CuAu-type CuInS2, ε_[110] = -1%, uniaxial / r2SCAN0 / reflectivity R(λ = 589 nm) 22.61 % / index of refraction n for 589 nm light 2.813 / Im(ñ) at 589 nm 0.018 / index of refraction n for 193 nm light 2.949 / Im(ñ) at 193 nm 1.308; vs expt.: unstrained CuInS2 (chalcopyrite, I-42d): refractive index = 2.6
tetragonal YHf4Ni5 in P4/mmm, #123 / r2SCAN (remark: doubtful: two programs disagree under PBEsol) / reflectivity R(λ = 589 nm) 42.33 % / index of refraction n for 589 nm light 2.376 / Im(ñ) at 589 nm 2.254 / Im(ñ) at 193 nm 2.407